Crystal & Space group & System & Functional & Remark & Result & lab value \\
\hline
W3GaC2 & P63/mmc & - & r2SCAN & - & formation energy 0.17 eV atom⁻¹ & - \\
W₂MoGe₂Si₄ & Fmm2, orthorhombic & +3% shear strain between [001] and [100] & BLYP & - & density of states within about 0.2 eV of the Fermi energy 0.137 states/eV per atom & - \\
Nb₂Ti₃Cu₄ & P3̄m1, trigonal & - & r2SCAN & - & C33 207.8 GPa; C44 23.91 GPa; ν_VRH 0.451; aggregate compressional wave velocity VP 4.893 km/s; isotropic aggregate VS 1.458 km/s; Debye temperature from elastic constants 200.9 K & - \\
MgCoGaO4 & Imma & - & MACE-MPA-0 (machine-learned potential) & - & volume per atom 10.1 Å3/atom & - \\
La3O & P6322 & - & HSE06 & - & volume per atom 28.1 Å3/atom & - \\
CoPd5Si3 & I-4m2 & - & r2SCAN & - & cell parameter a 3.966 Å; c-axis length 16.80 Å; theoretical density 8.491 g cm⁻³; average nearest-neighbor distance 2.404 Å & - \\
Fe3CoPd2Ni6 & P4mm & +1.5% biaxial strain in the (110) plane & PBEsol & - & magnetization M 1.24 μ_B/atom & - \\
CuTa₃Nb₂Ru₆ & P4mm, tetragonal & - & r2SCAN & - & formation energy -0.31 eV atom⁻¹ & - \\
21H-SiC & - & +2% biaxial strain in the (0001) plane & r2SCAN & - & calculated E_gap 1.87 eV & unstrained SiC (4H, P63mc): band gap = 3.25 eV (indirect) \\
Ni₂Se & Cmcm, orthorhombic & +1% uniaxial strain along [001] & r²SCAN+rVV10 & - & density of states within about 0.2 eV of the Fermi energy 1.044 states/eV per atom; energy relative to the unstrained structure 0.439 meV per atom; applied uniaxial stress (σ > 0 for tension) 0.970 GPa & - \\
RhSn₂ & I4/mcm, tetragonal & - & r2SCAN & - & cell parameter a 6.436 Å; c-axis length 5.728 Å; theoretical density 9.526 g cm⁻³; average nearest-neighbor distance 2.804 Å; smallest first-neighbour distance of rhodium 2.804 Å; maximum distance from Rh to its first-shell neighbors 2.864 Å & a = 6.412, c = 5.655 Å (high-temperature form, CuAl2 type (C16), X-ray diffraction); RhSn2 (CoGe2 type): density = 9.39 g/cm³ (low-temperature form) \\
RbSbV₂O₆ & I4̄2m, tetragonal & - & LDA & doubtful: it includes the strain energy of another functional's geometry & formation energy -2.11 eV atom⁻¹ & - \\
Mn5Fe & Cm & +1.6% biaxial strain in the (100) plane & HSE06 & doubtful: the cells may differ in a second way, such as a distortion that only some of them made, so their differences needn't come from the stated change & density of states within about 0.2 eV of the Fermi energy 0.494 states/eV per atom; energy relative to the unstrained structure 5.966 meV per atom; average in-plane stress (tensile positive) 4.343 GPa & - \\
CsAgS₃ & C2/c, monoclinic & -1% biaxial strain in the (001) plane & PBEsol & - & volume per atom 26.6 Å3/atom & - \\
BaHgCu₂P₂ & P3̄m1, trigonal & - & WC & - & density of states within about 0.2 eV of the Fermi energy 0.263 states/eV per atom & - \\
Sc₃FeO₆ & Cmc2₁, orthorhombic & spins alternating (001) planes & PBEsol & - & volume per atom 10.9 Å3/atom & - \\